Simulation summary

Nb5N6(10-10)/SrSe(100), lattice match 2
functional: r2SCAN+rVV10
remark: this method failed a lab check: work of separation
ideal work of separation: 1.55 J/m²

SrF2(111)/Cu2ZnSiS4(010)
functional: r2SCAN+rVV10
ideal work of separation: 0.308 J/m²
shortest nearest-neighbour distance across the interface: 2.12 Å
interface dipole: -0.261 eV

Sn(100)/SrN2O6(100)
functional: r2SCAN+rVV10
shortest nearest-neighbour distance across the interface: 2.98 Å
interface dipole: -0.474 eV

MoO3 on ZnPS3
functional: HSE06 with r2SCAN's spin-orbit shift
remark: unreliable, as it has next to no gap
theoretical band gap of the bottom layer: 3.43 eV
theoretical band gap of the top layer: 3.04 eV

P4/nmm TaMoN(001) on Fm-3m CaO(100)
functional: r2SCAN+rVV10
remark: this method failed a lab check: work of separation
ideal work of separation: 0.722 J/m²

P63mc GaN(11-20) on F-43m AlAs(110)
functional: r2SCAN+rVV10 with HSE06 band edges
barrier height for holes going from the film to the substrate: -1.16 eV
barrier height for electrons going from the substrate to the film: 0.0624 eV

Ti(0001)/Rb2Se(111)
functional: r2SCAN+rVV10 with HSE06 band edges
remark: this method failed a lab check: a barrier's change between two metals on one substrate
Schottky barrier to the conduction band: -0.344 eV
Schottky barrier to the valence band: 2.98 eV

Ru(0001)/tetragonal GeO2(100)
functional: r2SCAN+rVV10
shortest nearest-neighbour distance across the interface: 2.05 Å
interface dipole: -1.08 eV